Computed values

With DFT-HSE06, we obtain for a neutral O interstitial in Ba2SrReO6 in C2/m (30-atom cell) a density of states within about 0.4 eV of the Fermi energy of 0.240 states/eV per atom.
Calculations on Nb$_{2}$Sn$_{3}$ in Cmce with WC yield a density of states within about 0.4 eV of the Fermi energy of 0.578 states/eV per atom.
With DFT (LDA), we obtain for niobium substituting for cobalt in CsCl-type cobalt monosilicide (12.5% Nb) a density of states within about 0.4 eV of the Fermi energy of 0.779 states/eV per atom.
With r2SCAN+rVV10, we obtain for Y$_{2}$PtSi$_{3}$ in P6/mmm a density of states within about 0.4 eV of the Fermi energy of 0.309 states/eV per atom.
Calculations on Ba$_{2}$MgAu$_{3}$Ge$_{4}$ in P-4m2 with r2SCAN+D3(BJ)-ATM+SOC yield a density of states within about 0.4 eV of the Fermi energy of 0.354 states/eV per atom.
Calculations on Sc6O5 in C2/m with DFT-r2SCAN yield a density of states within about 0.4 eV of the Fermi energy of 0.486 states/eV per atom.
With HISS, we obtain for Sc substituting for Ta in rock-salt TaC in Fm-3m (1 in 27) a density of states within about 0.4 eV of the Fermi energy of 0.218 states/eV per atom.
Calculations on NbSn5 in Pmma with DFT-PBEsol yield a density of states within about 0.4 eV of the Fermi energy of 0.485 states/eV per atom.
Calculations on a neutral Ni vacancy (7-fold site) in SrCaNi4Sn2 in P-6m2 (32-atom cell) with DFT-r2SCAN yield a density of states within about 0.4 eV of the Fermi energy of 0.619 states/eV per atom.
With DFT-PBEsol, we obtain for Ni$_{4}$Zn in R-3m a density of states within about 0.4 eV of the Fermi energy of 1.285 states/eV per atom, a spin polarization near the Fermi level of -44.80 % and a maximum local spin moment of 0.600 Bohr magnetons.
Calculations on platinum substituting for silver in Ca$_{2}$Ni$_{3}$AgSb$_{4}$ in P-4m2 (1 in 4) with DFT-r2SCAN yield a density of states within about 0.4 eV of the Fermi energy of 0.464 states/eV per atom.
Calculations on a neutral vacancy on the silver sublattice (site 3 of 3) in Pd$_{3}$Ag$_{2}$Al in C2/m (36-atom cell) with optB88-vdW yield a density of states within about 0.4 eV of the Fermi energy of 0.272 states/eV per atom.
Calculations on a neutral vacancy on the ruthenium sublattice in VRuCoGa in P4mm (32-atom cell) with DFT-PBEsol yield a density of states within about 0.4 eV of the Fermi energy of 0.935 states/eV per atom, a spin polarization near the Fermi level of 7.26 %, a net spin magnetic moment per cell of 2.302 Bohr magnetons and a maximum local spin moment of 0.435 Bohr magnetons.
With r2SCAN-L, we obtain for LaZr$_{2}$Ir$_{2}$ in I4/mmm a density of states within about 0.4 eV of the Fermi energy of 0.780 states/eV per atom.
Calculations on neutral interstitial gold in Zr$_{4}$AuGa in P4/mcc (24-atom cell) with DFT-HSE06 yield a density of states within about 0.4 eV of the Fermi energy of 0.782 states/eV per atom.
With r2SCAN+rVV10, we obtain for molybdenum substituting for manganese in MnFeCo$_{2}$Ni$_{4}$ in P-4m2 (1 in 4) a density of states within about 0.4 eV of the Fermi energy of 0.678 states/eV per atom, a spin polarization near the Fermi level of -34.50 %, a net spin magnetic moment per cell of 44.1 Bohr magnetons and a maximum local spin moment of 3.535 Bohr magnetons.
Calculations on Hf$_{4}$Bi$_{7}$Sb in I-42m with DFT-HSE06 (remark: doubtful) yield a density of states within about 0.4 eV of the Fermi energy of 0.297 states/eV per atom.
Calculations on Ba$_{2}$Hg in I4/mmm with DFT-PBEsol yield a density of states within about 0.4 eV of the Fermi energy of 0.937 states/eV per atom.
With HISS, we obtain for a neutral vacancy on the antimony sublattice (4-fold site) in Ba$_{2}$Pd$_{4}$GaSb$_{3}$ in P-4m2 (30-atom cell) a density of states within about 0.4 eV of the Fermi energy of 0.452 states/eV per atom.
With DFT-PBEsol, we obtain for a neutral In vacancy (site 2 of 2) in Au2In2BiSb in P-4m2 (24-atom cell) a density of states within about 0.4 eV of the Fermi energy of 0.428 states/eV per atom.
With v2-sregTM, we obtain for a neutral vacancy on the tantalum sublattice in TaNb$_{3}$V$_{2}$C$_{3}$ in P3m1 (36-atom cell) a density of states within about 0.4 eV of the Fermi energy of 0.592 states/eV per atom.
With mBEEF, we obtain for indium substituting for tantalum (7-fold site) in Ta$_{3}$B$_{4}$ in Immm (6.67% In) a density of states within about 0.4 eV of the Fermi energy of 0.243 states/eV per atom.
Calculations on zinc substituting for copper in Ba$_{3}$Cu$_{2}$Fe$_{2}$O$_{5}$Se$_{2}$ in Fmmm (1 in 4) with r2SCAN+rVV10 (remark: not the ground state) yield a density of states within about 0.4 eV of the Fermi energy of 0.178 states/eV per atom, a spin polarization near the Fermi level of -75.36 %, a net spin magnetic moment per cell of 18.83 Bohr magnetons and a maximum local spin moment of 3.775 Bohr magnetons.
Calculations on As substituting for Se (site 3 of 3) in Ta2PdSe6 in C2/m (1 in 30) with MS-B86bl yield a density of states within about 0.4 eV of the Fermi energy of 0.215 states/eV per atom.
With DFT-PBEsol, we obtain for aluminum substituting for zinc in Ni$_{6}$Zn$_{2}$C in Fm-3m (1 in 8) a density of states within about 0.4 eV of the Fermi energy of 0.378 states/eV per atom.
Calculations on Pd$_{5}$AgSi in P4/mmm with r2SCAN+SOC yield a density of states within about 0.4 eV of the Fermi energy of 0.469 states/eV per atom.
Calculations on a neutral vacancy on the indium sublattice in In$_{4}$NPAs$_{2}$ in P-42m (32-atom cell) with DFT-PBEsol yield a density of states within about 0.4 eV of the Fermi energy of 0.376 states/eV per atom.
With mBEEF, we obtain for iodine substituting for selenium (site 1 of 2) in scandium monoselenide in P6$_{3}$/mmc (1 in 16) a density of states within about 0.4 eV of the Fermi energy of 0.552 states/eV per atom.
With DFT-PBEsol, we obtain for gold substituting for cadmium in NiCd$_{3}$ in Pm-3m (16.7% Au) a density of states within about 0.4 eV of the Fermi energy of 0.475 states/eV per atom.
With DFT-r2SCAN, we obtain for Ta$_{2}$WMo$_{2}$Si$_{3}$ in C2/c a density of states within about 0.4 eV of the Fermi energy of 0.463 states/eV per atom.
With TM, we obtain for MnCoCuNi in Pmmm a density of states within about 0.4 eV of the Fermi energy of 0.832 states/eV per atom, a spin polarization near the Fermi level of -17.43 % and a maximum local spin moment of 3.257 Bohr magnetons.
Calculations on antimony substituting for phosphorus in SrRhPF in P4/nmm (1 in 8) with BLYP yield a density of states within about 0.4 eV of the Fermi energy of 0.418 states/eV per atom.